Calculations on CeSi (Pnma, orthorhombic) with LDA yield a m_spin(Ce) of 0.25 Bohr magnetons. When IrS2 (Pnma) is measured, the optical gap is 0.9 eV (300 K, direct). With HSE06, we obtain for IrS2 (Pnma, orthorhombic) (at the r²SCAN equilibrium geometry) a theoretical smallest direct gap of 1.19 eV.